r2SCAN meta-GGA predicts that cubic pyrochlore Y2Ge2O7 has an energy of formation of -2.9 eV/atom.
HSE06 hybrid DFT gives Rb3SbF6 (P21/c) a calculated band gap of 5.4 eV.
HSEsol gives monoclinic Rh2SiAsPTe (P21, No. 4) a calculated least direct gap of 1.04 eV, a calculated band gap with spin-orbit coupling of 0.92 eV, a density of 7.57 g/cm³ and an energy above competing phases of 68 meV/atom.
r2SCAN meta-GGA gives tetragonal Sc2BC2 (I4/mmm, No. 139) (spin-orbit: if heavy) a logarithmic mean energy of the phonons that couple in r2SCAN, with any correction for spin-orbit coupling of 42.7 meV and a product of λ and the phonons' mean square energy in r2SCAN, with any correction for spin-orbit coupling of 947 meV².
r2SCAN meta-GGA gives monoclinic tridymite (SiO2) (Cc) a hydrostatic piezoelectric coefficient of 0.5 pC/N, a largest piezoelectric shear coefficient of 0.9 pC/N and a largest coupling of a shear thickness vibration of 0.1 %.
r2SCAN meta-GGA predicts that tetragonal Mg23Sb3N3 (P4mm, No. 99) has an energy of formation of -0.4 eV/atom.
r2SCAN+U predicts that orthorhombic FePt3O6 (Cmmm, No. 65) has an energy of formation of -0.9 eV/atom.
r2SCAN+rVV10, harmonic predicts that NaBaP (P-62m) (element: Ba) has a lowest optical phonon at Γ (negative if imaginary) by r2SCAN of 70 cm⁻¹, a highest phonon at Γ without the LO shift by r2SCAN of 215 cm⁻¹, a lowest phonon among the waves that double the cell (negative if imaginary) by r2SCAN of 47 cm⁻¹, a most imaginary phonon (negative, or 0 if there is none) by r2SCAN of 0 cm⁻¹, a top of the phonon spectrum by r2SCAN of 263 cm⁻¹ and a mean phonon frequency by r2SCAN of 141 cm⁻¹.
r2SCAN+rVV10 predicts that Be2SiS4 (Pmn21) has a volume of 17 Å³/atom.
Boltzmann equation in PET-MAD, on a structure that the potential relaxed and DFT didn't predicts that Ga19Sb15P4 (R3) (temperature: 300) has a mean lattice thermal conductivity at 300 K by the Boltzmann equation in a learned potential of 14.08 W/(m K), a lattice thermal conductivity in its best direction at 300 K by the Boltzmann equation in a learned potential of 14.35 W/(m K), a lattice thermal conductivity in its worst direction at 300 K by the Boltzmann equation in a learned potential of 13.54 W/(m K), a ratio of the best direction's lattice thermal conductivity to the worst's at 300 K by the Boltzmann equation in a learned potential of 1.06, a mean lattice thermal conductivity with one isotope of each element at 300 K by the Boltzmann equation in a learned potential of 14.22 W/(m K) and a mean width of the phonons, as a share of their frequency, at 300 K by the Boltzmann equation in a learned potential of 0.63 %.
r2SCAN meta-GGA predicts that trigonal Ti3Ta2N4 (P-3m1, No. 164) has a ratio of the second-greatest to the greatest of the three principal plasma energies of 1, a share of sunlight that a flat surface absorbs of 33 %, a transmittance of daylight through a film 10 nm thick of 43 %, a plasmonic quality −ε1/ε2 at 633 nm of 0.67, a reflectance at 633 nm of 59 % and a contrast of the reflectance between polarisations at 633 nm of 19 points.
r2SCAN meta-GGA gives rhombohedral Li2TiO2 (R3m, No. 160) a volume of 9 Å³/atom.
r2SCAN+rVV10 gives orthorhombic CdGeSe3 (C2221, No. 20) a volume of 28 Å³/atom.
r2SCAN+rVV10 gives monoclinic Zn3Ge2Te5 (Cm, No. 8) a volume of 29 Å³/atom.
r2SCAN meta-GGA gives cubic Mg4Pt7Ga6 (Im-3m, No. 229) an energy of formation of -0.8 eV/atom.
r2SCAN+rVV10 gives a (11-22)-oriented surface of AlB2-type BaGa2 a surface energy of 0.9 J/m2.